DFT results

Formula & Space group & System & Functional & Nearest-neighbour Ag–Se distance, charge state 0 [Å] & Ag displacement from the ideal lattice site, charge state 0 [Å] & Nearest-neighbour Ag–Se distance, charge state -1 [Å] & Ag displacement from the ideal lattice site, charge state -1 [Å] \\
\hline
cubic ordered Mg0.125Zn0.875Se & No. 216 & silver substitutional on zinc, chemically ordered alloy, 4b site, 4 Se neighbors, mean bond length 2.47 Å & r²SCAN & 2.59 & 0.02 & 2.60 & 0.04 \\